| formula | space group | system | functional | calculated smallest direct gap [eV] |
|---|---|---|---|---|
| Y2Sc2Al3N7 | R-3m | +3.6% biaxial strain in the (0001) plane | LDA | 1.336 |
| GeSiO₄ | Cmmm | - | mBJ | 4.820 |